First-principles data

triclinic Pb<sub>7</sub>SSe<sub>2</sub>Te<sub>4</sub> in #1, Bi<sub>Te</sub> center (site 4 of 4), 1 in 8
functional: DFT-HSE06
theoretical maximum bandgap in the neighbourhood of the Fermi energy: 0.534 eV
theoretical ε(lowest unoccupied) − ε(highest occupied): 0.000 eV